DFT results

Calculations on the (123) twin boundary in C54 TiSi2 (with a the shortest axis and c the longest) with r2SCAN (remark: not checked against measurements; a lower structure may exist) yield a work of separation, W_sep of 2.59 J/m².
Calculations on H interstitial near the nitrided SiO2/4H-SiC interface on the polar (0001) and (000-1) faces (4.9 Å into the 4H-SiC from interface 1, the Si face, (0001), of 4H-SiC against nitrided SiO2, bonded to 1 C + 1 Si at charge +1, bonded to 4 Si at charge -1) with r2SCAN (remark: one site in one model; its depth differs with its charge; the same calculation in HSE06 missed its lab check) yield a U_eff (q = 0) of -1.10 eV.
With r2SCAN molecular dynamics, we obtain for one impact of a neutral 4 eV Xe atom on clean Pt(111) surface (polar angle of incidence 45°, impact parameters of 1.30 Å and 0.93 Å with respect to two first-layer Pt atoms, surface temperature 0 K) (remark: one trajectory, not a mean) a kinetic energy of all atoms neither sputtered nor reflected at the end of the run (484 fs) of 0.50 eV, a ΔPE at the last time step (484 fs) of 0.87 eV and an energy transferred to the surrounding solid, modelled by damping, over the full 484 fs trajectory of 0.47 eV.
Calculations on a N_O center in magnesium oxide (MgO) [Fm-3m] (charge state -1, free-carrier scattering neglected) with r2SCAN + T-matrix and Boltzmann transport (remark: this method missed its lab check on dopants that give free carriers; the defect's scattering is probably a little low) yield a κ_lat(300 K) at a defect concentration of 1×10¹⁷ cm⁻³ of 53.8 W/mK, a κL at room temperature with 1 × 10¹⁸ defects/cm³ of 53.7 W/mK, a lattice thermal conductivity κl (300 K, 1e19 defects/cm³) of 53.5 W/mK, a κ_latt(300 K) at a defect concentration of 1×10²⁰ cm⁻³ of 51.1 W/mK and a lattice part of the thermal conductivity at room temperature with 1 × 10²¹ defects per cm³ of 40.3 W/mK.
Calculations on one Xe atom in densified a-SiO2 (at the transition state in the bottleneck of one simulation cell, within a ring of 8 Si and 8 O, centered 1.76 Å from the nearest atom of the unperturbed glass, shortest contact Xe···O 2.69 Å) with r2SCAN+rVV10 (remark: the glass is a bond-switching model) yield a harmonic wavenumber ν̃ of the highest-frequency guest mode in a rigid glass matrix of 170 cm⁻¹ and a 2nd highest harmonic frequency of the guest (host atoms fixed) of 120 cm⁻¹.
Calculations on an N atom (bonded to 2 C and Si) of intact adsorbed SiH(NMe2)3 on bare a-InGaZnO4 (at a coverage of 0.86/nm²) with r2SCAN ΔSCF on r2SCAN+rVV10 geometries (remark: its lab check passed, but had no case like this; one small patch, and a learned potential made the glass; at best metastable, as a reacted form is lower; a bond of the surface opens) yield a N 1s core-electron binding energy (CEBE) from the adsorbate-free substrate's vacuum level on a scale anchored to one measured line of 404.13 eV.
With HSE06, we obtain for a Pt_Si center in 4H-silicon carbide [P63mc] (hexagonal Si site, spin moment 0 μB in charge state +2 and 1 μB in charge state +1) a (2+/+) defect level above the top of the valence band of 0.58 eV and a (2+/+) defect level below the bottom of the conduction band of 2.56 eV.
Calculations on SiHI3(ads) on hex. MoSi2(10-11) (Si-term.) with rev-vdW-DF2 yield a vibrational zero-point energy change accompanying adsorption of 0.01 eV, a q_Bader(ads) of 0.02 e, an adsorbate-induced work function change, one adsorbate per 1.07 nm² of -0.36 eV and a highest harmonic wavenumber of the adsorbate of 2178 cm⁻¹.